Calculated properties

Calculations on the aqueous cleavage of the Si-N bond of SiCl(OH)2-NHSiH3 (a cluster model of nitride with leftover Cl) by OH⁻ with N(CH3)4⁺ (3 further explicit waters, etchant at 1 mol/L, its parts already together, an alternative to the lowest path found, associative path) with PBE0-D3(BJ)/SMD//B3LYP-D4 (remark: this method missed its lab check; ωB97M-V's Si-N barriers are far below those from measured etch rates) yield a Gibbs energy barrier at 25 °C (largest rise from the reactants or any minimum reached first) of 70.4 kJ/mol.